Simulation summary

r2SCAN+rVV10 run on Nb2PdSe2S4 (space group C2/m, No. 12) finished: out-of-plane distance between a layer's outermost nuclei = 3.64 angstrom, stacking period per layer in the parent crystal = 5.96 angstrom, shortest interlayer contact = 3.41 angstrom
r2SCAN+rVV10 run on Ta2NbSe6 (space group C2/m, No. 12) finished: out-of-plane distance between a layer's outermost nuclei = 3.42 angstrom, stacking period per layer in the parent crystal = 6.42 angstrom, shortest interlayer contact = 3.63 angstrom
r2SCAN+rVV10 run on GeB2O5 (space group P1, No. 1) finished: out-of-plane distance between a layer's outermost nuclei = 2.16 angstrom, stacking period per layer in the parent crystal = 4.20 angstrom, shortest interlayer contact = 2.59 angstrom
r2SCAN+rVV10 run on ZrNbSe4 (space group C2/m, No. 12) finished: out-of-plane distance between a layer's outermost nuclei = 3.25 angstrom, relaxation strain of the exfoliated layer = 0.0 %, stacking period per layer in the parent crystal = 6.22 angstrom, shortest interlayer contact = 3.61 angstrom
r2SCAN+rVV10 run on KNbH2Cl8 (space group P-1, No. 2) finished: out-of-plane distance between a layer's outermost nuclei = 5.81 angstrom, stacking period per layer in the parent crystal = 6.56 angstrom, shortest interlayer contact = 3.23 angstrom
r2SCAN+rVV10 run on PdSe2 (space group R-3m) finished: out-of-plane distance between a layer's outermost nuclei = 2.67 angstrom, stacking period per layer in the parent crystal = 5.28 angstrom, shortest interlayer contact = 3.40 angstrom
r2SCAN+rVV10 run on TaTe2 (space group P63/mmc), layer: kind 1 of 2 finished: out-of-plane distance between a layer's outermost nuclei = 3.60 angstrom, relaxation strain of the exfoliated layer = 0.0 %, stacking period per layer in the parent crystal = 6.91 angstrom, shortest interlayer contact = 3.93 angstrom
r2SCAN+rVV10 run on carbon (space group Immm, No. 71) finished: out-of-plane distance between a layer's outermost nuclei = 6.86 angstrom, relaxation strain of the exfoliated layer = -0.3 %, stacking period per layer in the parent crystal = 7.50 angstrom, shortest interlayer contact = 3.18 angstrom